First-principles data

crystal; symmetry; method; remark; formation energy referenced to the P-6m2 phases of MoAs2 and MoP2 [meV per atom]
trigonal ordered MoAs1.75P0.25; P3m1; DFT-HSE06; doubtful: it includes the strain energy of another functional's geometry; 6.985